Ir₂PtNi (space group P4/mmm)
functional: MACE-MPA-0 (machine-learned potential)
bulk modulus K: 314 GPa

La2RhNiB2N2 (space group P-4m2)
functional: HSE12
bulk modulus K: 172 GPa

CrOs₃ (space group Pmmn)
functional: HSE06
bulk modulus K: 413 GPa

Mo₂W₂S₅Te₃ (space group P3m1)
functional: rVV10
bulk modulus K: 53 GPa

La2Te2HF (space group P-6m2)
functional: r²SCAN
bulk modulus K: 68 GPa

zinc blende cadmium sulfide
functional: PET-OMat-S (machine-learned potential)
bulk modulus K: 54 GPa
observed: CdS (wurtzite, P63mc): bulk modulus = 62.6 GPa

Mo₅W₄Al (space group P4/mmm)
functional: r²SCAN
bulk modulus K: 259 GPa

Hf₃ZrBi₂P₂ (space group P3m1)
functional: r²SCAN
bulk modulus K: 118 GPa

HgZnSeTe (space group C2), P1 order with 50% unlike pairs
functional: Stillinger-Weber (force field)
bulk modulus K: 58 GPa

Mn₁₆SnGe (space group C2/m)
functional: GGA-PBEsol
bulk modulus K: 258 GPa

CaAg₆Sb₂ (space group P4/mmm)
functional: HSE06
bulk modulus K: 59 GPa

Ni₂CuIn (space group P4/mmm)
functional: PET-OMat-S (machine-learned potential)
bulk modulus K: 142 GPa

Cs₂PuO₂Br₄ (space group C2/m)
functional: SevenNet-0 (machine-learned potential)
bulk modulus K: 7 GPa

Sr5La (space group P4/mmm)
functional: GGA-PBEsol
bulk modulus K: 15 GPa

MgNi₅Sn (space group P4/mmm), on the lattice of MgPd5Sn
functional: GGA-PBEsol
bulk modulus K: 38 GPa

HfNbSnS₆ (space group R3)
functional: rVV10
bulk modulus K: 36 GPa

Ru₂NiAl (space group P4/mmm)
functional: optPBE-vdW
bulk modulus K: 220 GPa

Ag₂CdSnTe₄ (space group I4̄2m)
functional: PET-OMat-S (machine-learned potential)
bulk modulus K: 36 GPa

MgPd₅Zn₂ (space group I4/mmm)
functional: GGA-PBEsol
bulk modulus K: 157 GPa

VSn (space group P2₁3), on the lattice of VGe
functional: PET-OMat-S (machine-learned potential)
bulk modulus K: 293 GPa

TiFeNi₂ (space group I4/mmm), on the lattice of TiFePt2
functional: EAM (force field)
bulk modulus K: 73 GPa

Ba₂UCrO₆ (space group Fm3̄m)
functional: r²SCAN
bulk modulus K: 152 GPa

Sc₅Ag₄Sn (space group P4/mmm)
functional: GGA-PBEsol
bulk modulus K: 88 GPa

BaAuZn₂Ga (space group I4mm)
functional: PET-OMat-S (machine-learned potential)
bulk modulus K: 48 GPa